Simulation summary

Within ωB97M-V/SMD//B3LYP-D4, the third intermediate in the aqueous cleavage of the Ge-O bond of GeCl3-OGeH3 (a cluster model of GeO2) by acid hydrolysis with H3O⁺ (3 further explicit waters, etchant at 1 mol/L, associative path; at this point: adduct) is found to have a Ge(central)–O(leaving) Wiberg index of 0.42, an IAO atomic charge at the Ge centre of 1.27 e and a partial charge on the leaving oxygen from intrinsic atomic orbital analysis of -0.77 e.
Within optB88-vdW//r2SCAN+rVV10, the reaction O-H* + Ru(EtCp)2 → O-Ru(EtCp)* + EtCpH (Ru(EtCp)2 = bis(ethylcyclopentadienyl)ruthenium) at a full inhibitor layer of (diethylamino)trimethylsilane (bound by SiMe3(NEt2) + H* → SiC3H9* + C4H11N; 2.8 per nm²), less one molecule per cell, on amorphous SiO2 with 4.1 OH per nm² (1.45 nm² cell) (remark: not checked against measurements; one patch of a glass that a learned potential made; the slab has a lower form) is found to have a ΔE‡ relative to the separated reactants of 1.18 eV, an activation barrier relative to the adsorbed state of 2.28 eV, a reaction energy to the adsorbed products, relative to the separated reactants of 0.38 eV and a reaction energy from the separated reactants to the separated products of 1.64 eV.
A C atom (in C2H6HfO2; bonded to 3 H and O; C-O 1.43 Å) of the adsorbed product of the step O-H* + O-Hf(OMe)3* → (O)2Hf(OMe)2* + MeOH (earlier: Hf(OMe)4 monomer binds at O-H and loses OMe as MeOH) on hydroxylated monoclinic HfO2(-111), with 2.3 terminal OH and 2.3 bridging OH per nm² (coverage 0.76 per nm²) was studied in r2SCAN ΔSCF on r2SCAN+rVV10 geometries (remark: its lab check passed, but had no case like this; the product may have lower forms), where its C 1s core-electron binding energy (CEBE) from the adsorbate-free substrate's vacuum level on a scale anchored to one measured line equals 290.89 eV.
The point defect N(i) in zincblende aluminum phosphide was studied in DFT (r2SCAN), where its dNN(N–P) at q = +2 equals 1.65 angstrom, its dNN(N–P) at q = 0 equals 1.66 angstrom and its dNN(N–P) at q = -1 equals 1.72 angstrom.
Within optB88-vdW//rev-vdW-DF2, the reaction cyclo[CH2CH2CH2CH2CH2]* → cyclo[CH2CH2CH2CH2CH]* + H* on Co/Si-terminated CoSi(100) (remark: the same calculation in rev-vdW-DF2 missed its lab check) is found to have an Ea from the adsorbed reactant of 0.77 eV and an ETS relative to the gas-phase reactant of 0.07 eV.
Within HSE06-D3//r2SCAN+rVV10, SiMe3(NMe2) adsorbed on Si0.5Ge0.5(100)-(2×1), with one Cl on each dimer atom (coverage 0.82 per nm², intact) (remark: not checked against measurements; one random arrangement of the alloy) is found to have an adsorption energy E_ads (negative = exothermic) of -0.51 eV.
single Ti atom on defective monolayer h-BN (free-standing, 4-atom vacancy: one B and its three first neighbours) was studied in RPBE on r2SCAN+rVV10 geometries (remark: not checked against measurements; the top is a crossing of two electronic states; leaving the opening costs more; this method shows no barrier at that structure), where its barrier to cross the sheet from its landing position equals -0.07 eV.
The reaction Si(nPr)(OMe)3 → Si(nPr)(OMe)2* + OMe* (opening one of the surface's Si-Si bonds; Si(nPr)(OMe)3 = trimethoxy(propyl)silane) on H-terminated Si(100)-(2×1), one H per surface dimer atom (1.18 nm² cell, gas at 10 Pa) was studied in transition-state theory on optB88-vdW//r2SCAN+rVV10 (remark: r2SCAN+rVV10 missed its lab check on sticking probabilities; the product can fall back, so it assumes a further step that takes 1 s; with estimated vibrations), where its base-10 logarithm of the per-site net rate in s⁻¹ at 150 °C, assuming no competing reactions equals -16.7, its base-10 logarithm of the per-site net rate in s⁻¹ at 250 °C, assuming no competing reactions equals -15.8, its base-10 logarithm of the per-site net rate in s⁻¹ at 350 °C, assuming no competing reactions equals -16.0 and its base-10 logarithm of the per-site net rate in s⁻¹ at 450 °C, assuming no competing reactions equals -16.2.
O_i in amorphous InGaZnO4 with a low mass density of 5.53 g/cm³ (at a site where it rests at charge 0 as a peroxide ion, with O bonded to In at 2.29 Å, In at 2.29 Å, and O bonded to In at 2.12 Å, In at 2.22 Å, In at 2.31 Å, Fermi level at the conduction band minimum, against ½O2) was studied in DD-PBE0 (remark: a learned potential made the glass; not checked against measurements, and a related check on crystals missed; one site in one model), where its defect formation energy, q = 0 equals 1.26 eV and its defect formation energy, q = -2 equals -2.12 eV.
Within TASK, a near-interface Si dangling bond backed by three Si, SiO2 on Si(001) (0.8 Å into the Si from interface 2) (remark: one site in one model; the same calculation in HSE06 failed its lab check) is found to have a disproportionation energy U_eff for 2 D^q → D^(q+1) + D^(q−1), q = 0 of 1.05 eV.
NO adlayer on Si-terminated CoSi2(111) (1.12 nm² cell) was studied in RPBE//rev-vdW-DF2 (remark: not checked against measurements; the surface itself rearranges; lies above a mixture of thinner and denser layers in rev-vdW-DF2), where its E_ads per adsorbate at 3.6 nm⁻² (average, negative = bound) equals -1.21 eV and its E_ads per adsorbate at 5.4 nm⁻² (average, negative = bound) equals -1.17 eV.
Within r2SCAN-D4//ωB97X-D3(BJ), the formation of RhCl2 and SiH3Cl from RhCl3 and SiH3 via gas-phase abstraction (remark: the same calculation in ωB97M-V missed its lab check on activation energies; the saddle lies below the separated products; a ground state's spin is unsure) is found to have a ΔH‡(298 K) relative to separated reactants on the doublet surface of -221.4 kJ mol⁻¹.